DFT results

Formula & Symmetry & System & Functional & Remark & Result \\
\hline
diamond cubic silicon & - & Mg interstitial defect (Mg$_{\mathrm{i}}$), at the global minimum of its migration energy profile & r2SCAN meta-GGA & this method missed its lab check & diagonal component of the isotropic elastic dipole tensor, P$_{11}$ = P$_{22}$ = P$_{33}$ (charge state +2, E$_{F}$ at VBM, positive for lattice expansion) 8.5 eV \\
B2 NiAl & Pm-3m & P on Al's site & GGA-PBEsol & not checked against measurements & isotropic elastic dipole (positive for lattice expansion) -2.1 eV \\